| formula | system | theory | remark | removal energy (at the easiest site found, with any ligands taken from the surface) [eV] |
|---|---|---|---|---|
| bare Ag(111) following oxygen adsorption, 4.6 × 10¹⁴ cm⁻² O added | removal of one surface atom as Ag(g), 0.86 nm² cell | RPBE//r2SCAN+rVV10 | not checked against measurements; a rebuilt layer, which a real surface needn't reach; an upper bound | 2.21 |
| 7.8 HBr nm⁻² on initially bare Si(111) with the (2×2) adatom–rest-atom reconstruction | removal of one surface atom as SiBr3(g), 1.53 nm² cell | RPBE//r2SCAN+rVV10 | not checked against measurements; a rebuilt layer, which a real surface needn't reach; an upper bound | 1.00 |
| HCl-adsorbed Ge(100) (θ = 6.3 HCl/nm², clean starting surface: p(2×2), buckled dimers) | removal of one surface atom as GeH2Cl(g), 1.28 nm² cell | HSE06//r2SCAN+rVV10 | not checked against measurements; a rebuilt layer, which a real surface needn't reach; an upper bound | 2.48 |
| restructured hexagonal La2O3(0001) surface, hydroxylated with OH groups, onto which 6.7 HF per nm² have been adsorbed | removal of one surface atom as H2O(g), 1.20 nm² cell | RPBE//r2SCAN+rVV10 | not checked against measurements; a rebuilt layer, which a real surface needn't reach; an upper bound | 0.54 |
| hydroxylated α-Al2O3(1-102), with 4.1 terminal OH and 4.1 bridging OH per nm², after replacing 5.8 OH per nm² by Cl | removal of one surface atom as AlCl3(g), 1.22 nm² cell | RPBE//r2SCAN+rVV10 | not checked against measurements; a rebuilt layer, which a real surface needn't reach; an upper bound; the starting surface has a lower form | 1.80 |
| fluorinated anatase TiO2(101), with 5.2 terminal F and 5.2 bridging F per nm², after replacing 0.9 O per nm² by 2 F each | removal of one surface atom as TiF4(g), 1.16 nm² cell | HSE06//r2SCAN+rVV10 | not checked against measurements; a rebuilt layer, which a real surface needn't reach; an upper bound | 1.35 |
| initially bare Rh(111), after adsorbing 12.1 I per nm² | removal of one surface atom as RhI3(g), 0.75 nm² cell | r2SCAN+rVV10 | not checked against measurements; a rebuilt layer, which a real surface needn't reach; an upper bound; r2SCAN+rVV10's magnetism here may be an artefact | 2.91 |
| initially bare ZrN(100), after adsorbing 19.1 Cl per nm² | removal of one surface atom as Zr(g), 0.84 nm² cell | RPBE//r2SCAN+rVV10 | not checked against measurements; a rebuilt layer, which a real surface needn't reach; an upper bound; its electronic state is in doubt; the slab may be too thin | 10.46 |
| (0001) surface of GaN, three quarters of its topmost gallium atoms capped by OH and the remainder by H2O, after exchanging 8.6 OH per square nanometer for chlorine | removal of one surface atom as GaCl3(g), 1.05 nm² cell | r2SCAN+rVV10 | not checked against measurements; a rebuilt layer, which a real surface needn't reach; an upper bound; the polar slab has an unscreened field; the starting surface has a lower form | 4.04 |
| tetragonal SrTiO3(001) (SrO termination), clean at the outset, carrying 2.5 adsorbed HBr per nm² | removal of one surface atom as SrBr2(g), 1.21 nm² cell | HSE06//r2SCAN+rVV10 | not checked against measurements; an upper bound | 3.58 |
| initially bare Si0.5Ge0.5(100), with buckled dimers (p(2×2)), after adsorbing 8.2 Cl per nm² | removal of one surface atom as GeCl4(g), 1.23 nm² cell | RPBE//r2SCAN+rVV10 | not checked against measurements; a rebuilt layer, which a real surface needn't reach; an upper bound; one random arrangement of the alloy | 3.36 |
| 4H-SiC(000-1), with one H on each top C atom, after replacing 12.2 H per nm² by Br | removal of one surface atom as SiBr(g), 0.98 nm² cell | r2SCAN+rVV10 | not checked against measurements; a rebuilt layer, which a real surface needn't reach; an upper bound; on the hexagonally stacked one of this polytype's two terraces | 4.99 |
| m-WO3(001), clean before modification, with 5.5 O nm⁻² converted to 2 Br each | removal of one surface atom as WO2Br2(g), 1.08 nm² cell | r2SCAN+rVV10 | not checked against measurements; a rebuilt layer, which a real surface needn't reach; an upper bound | 1.85 |
| bare Au(111) following fluorine adsorption, 4.6 × 10¹⁴ cm⁻² F added | removal of one surface atom as AuF3(g), 0.87 nm² cell | rev-vdW-DF2//r2SCAN+rVV10 | not checked against measurements; an upper bound | 3.54 |
| bare Mo(211) following nitrogen adsorption, 2.1 × 10¹⁴ cm⁻² N added | removal of one surface atom as Mo(g), 0.97 nm² cell | rev-vdW-DF2//r2SCAN+rVV10 | not checked against measurements; an upper bound; its electronic state is in doubt; r2SCAN+rVV10's magnetism here may be an artefact | 7.63 |